TiMnCo (Imma); GGA-PBE; average volume per atom 12.6 Å^3/atom
tetragonal YbEuAs (I4/mmm, tetragonal); r²SCAN; ρ 8.13 g/cm³; decomposition energy (negative if stable) -7 meV per atom; cohesive energy of the solid 3.54 eV per atom; total DOS at the Fermi energy 0.63 per eV per atom